Computed values

ReSc2Tc3 [P63/mmc]
functional: DFT-r2SCAN
density ρ: 9.36 g/cc
ΔE vs. competing phases: 6 meV atom⁻¹
atomization energy per atom: 6.06 eV per atom
N(E_F): 0.94 per eV per atom